Computed values

## AsO5Sb (P212121)
r2SCAN+rVV10 results
magnetic moment per atom: 0.00 μ_B/atom

## BrH2Sc (P21/c)
an optimally tuned hybrid (PBE-based, with a spin-orbit correction) results
calculated difference between the minimum direct gap and the fundamental gap with the optimally tuned hybrid functional: 0.30 eV

## Cr2GeO5 (C2/c), (10-1) face
DFT-r2SCAN results
ionization energy: 5.53 eV

## K4Pd(PO4)2 (C2/m)
DFT-HSE06 results
formation energy from the elements: -2.11 eV/atom

## Ni5O8 (R-3m), (0001) face
r2SCAN+U+rVV10 results
EA (semi-local DFT): 4.72 eV
semilocal ionisation potential IP = E_vac − E_V: 5.63 eV

## AsFSe (Pmn21)
r2SCAN+rVV10 results
magnetic moment per atom: 0.00 μ_B/atom

## ZnGa2GeAs4 (I-4)
DFT-r2SCAN results
bulk modulus K: 71 GPa

## Na5Fe6O12 (P-1), (001) surface
r2SCAN+U+rVV10 results
ionization energy: 3.04 eV

## S2SeZn3 (Imm2)
DFT-HSE06 results
calculated E_gap: 2.92 eV

## V15IrB16 (Pmm2)
DFT-r2SCAN results
shear modulus μ: 234 GPa
Young modulus: 554 GPa

## ordered Hg0.375Zn0.625SnP2 (C2)
r2SCAN+rVV10 results
formation energy from the elements: -0.17 eV/atom

## Al4MgPt3 (R-3m), (0001) face
DFT-r2SCAN results
surface energy σ: 1.34 J/m²